Computed values

Within DFT-r2SCAN, monoclinic Zr3NbO3NS4 in P2_1, monoclinic is found to have a volume per atom of 15 Å³ per atom.
orthorhombic Zn2PI in Pna2_1, orthorhombic (temperature: 300) was studied in Boltzmann equation in PET-MAD, on a structure that the potential relaxed and DFT didn't, where its relative coherence contribution to the lattice thermal conductivity at 300 K (BTE, machine-learned potential) equals 24.53 %, its four-phonon scattering rate normalized to the total rate for heat-carrying phonons at 300 K (BTE with MLP force constants) equals 19.7 %, its mean free path above which phonons carry half of the heat at 300 K (Boltzmann transport, machine-learned potential) equals 9.2 nm, its MLIP lattice thermal conductivity in the a direction at 300 K from the phonon BTE equals 0.82 W/mK, its lattice contribution to the thermal conductivity along b at 300 K (Boltzmann transport, ML interatomic potential) equals 0.84 W/mK and its κph ∥ c (300 K, BTE, ML potential) equals 0.96 W/mK.
Within r²SCAN+rVV10, orthorhombic RaCdSiS4 in Ama2, orthorhombic is found to have a largest squared coupling factor of the longitudinal thickness mode of 2.2 %, a largest d33 over all crystal orientations of 6.3 pC/N, a piezoelectric coefficient e33 along the direction of its maximum of 0.35 C/m2, a maximum effective transverse piezoelectric coefficient e31,f of 0.29 C/m2, a maximum longitudinal piezoelectric voltage coefficient of 77.7 mV m/N and a maximum piezoelectric energy-harvesting FOM (e31,f)²/(ε_0ε_r) of 1.1 GPa.
Within r²SCAN, with independent particles, orthorhombic HfRe2B in Cmcm, orthorhombic is found to have a 365 nm k value of the film of 2.96 and a film refractive index at 365 nm of 3.58.
LiHoS2 in Fd-3m was studied in DFT-HSE06 (remark: 4f levels left out), where its calculated band gap equals 2.8 eV.
Within DFT-r2SCAN, Ti3CdC2 in R3m is found to have a calculated band gap of 0.0 eV.
cubic Mg3SnBr3 in Pm-3m, cubic was studied in DFT-PBEsol, where its ρ equals 3.92 g/cm3, its decomposition energy ΔEd (compound minus competing phases) equals 290 meV atom⁻¹ and its DOS at the Fermi level equals 0.81 per eV per atom.
Within DFT-r2SCAN, tetragonal MgSiAs2 in P-42c, tetragonal is found to have a ρ of 3.59 g/cm3, a decomposition energy ΔEd (compound minus competing phases) of 53 meV atom⁻¹ and an E_coh per atom of 3.40 eV/atom.